{"formula": "V2GaSn", "sg": "I4/mmm", "xc": "r²SCAN", "theoretical density [g cm⁻³]": 7.18, "formation energy ΔE_cp relative to the most competing phases [meV/atom]": 120, "energy of cohesion [eV/atom]": 3.96, "DOS at E_F [per eV per atom]": 0.45}